Computed values

We ran r²SCAN+rVV10//rev-vdW-DF2 on the (100) surface of Rh2Si [Pnma] (outer planes as cut: Rh/Rh/Si/Si at depths of 0.0/0.7/1.1/1.4 Å, axes: 5.5 × 3.9 × 7.4 Å) (remark: not checked against measurements) and found that its work function is 4.5 eV.
We ran DFT-PBEsol on the (113) surface of nickel disilicide (NiSi2) (fluorite structure, unreconstructed, terrace ending in a whole Si-Ni-Si layer, vicinal to (111), lowest-energy edge termination in PBEsol at midway chemical potentials, whose least coordinated atom is Si with 5 neighbours, stoichiometric) (remark: not checked against measurements) and found that its work function is 5.0 eV.
We ran r²SCAN+rVV10//rev-vdW-DF2 on the (201) surface of hafnium monosilicide (HfSi) [Pnma] (outer planes as cut: Hf/HfSi/Si/Si at depths of 0.0/0.6/1.2/1.5 Å, axes: 6.9 × 3.8 × 5.2 Å) (remark: not checked against measurements) and found that its work function is 4.3 eV.
Experiment gives Al3Ta (phase not stated) a work function of 3 eV (1500 K, approximate). We ran RPBE//rev-vdW-DF2 on the (001) surface of tantalum trialuminide (Al3Ta) [I4/mmm] (outer planes as cut: Al2/AlTa/Al2/AlTa at depths of 0.0/2.1/4.3/6.4 Å, axes: 3.8 × 3.8 × 8.6 Å) (remark: not checked against measurements) and found that its work function is 4.2 eV.